Computed values

Within PBEsol ΔSCF on r²SCAN+rVV10 geometries, a C atom (in C2H6AlO; bonded to 3 H and O) of the adsorbed product of the step O-AlMe2* + N2O → O-AlMe(OMe)* + N2 (earlier: AlMe3 monomer binds at O-H and loses Me as CH4) on α-cristobalite SiO₂(101) slab with single (Q3) silanols at a coverage of 4.9 nm⁻² (surface coverage 0.61 nm⁻²) (remark: not checked against measurements; the product may have lower forms) is found to have a core-level C 1s binding-energy shift (relative to C bonded to 3 H and Al in gaseous AlMe3) of 2.25 eV. Within PBEsol ΔSCF on r²SCAN+rVV10 geometries, a C atom (in C9H17N2Zr; bonded to H, 2 C and Zr; one of 5 alike) of the adsorbed product of the step O-H* + ZrCp(NMe2)3 → O-Zr(C5H5)(NMe2)2* + HNMe2 on hydroxylated monoclinic HfO2(001), with 7.6 bridging OH per nm² (coverage 0.95 per nm²) (remark: not checked against measurements; the product may have lower forms) is found to have a core-level C 1s binding-energy shift (relative to C bonded to H, 2 C and Zr in gaseous ZrCp(NMe2)3) of -0.08 eV.